formula  symmetry  theory  volume [Å³/atom]
CaGa$_2$Se$_2$Te$_2$  Cccm  HISS  28.7
CuGeP$_2$  I$\bar{4}$2d  PET-OMAD-S (machine-learned potential)  18.3
SnPb$_2$O$_6$  C2/m  DFT (PBEsol)  14.1
LaCuAs  P$\bar{6}$m2  MS-B86bl  21.4